Calculations on ordered Hg<sub>0.4</sub>Zn<sub>0.6</sub>Te<sub>0.4</sub>S<sub>0.2</sub>Se<sub>0.4</sub> in Cm with PBE0 (remark: doubtful: it includes the strain energy of another functional's geometry) yield a mixing enthalpy with respect to R3m Hg<sub>2</sub>Zn<sub>3</sub>S<sub>3</sub>Se<sub>2</sub> and R3m Hg<sub>2</sub>Zn<sub>3</sub>Te<sub>3</sub>Se<sub>2</sub> of 18.04 meV per atom.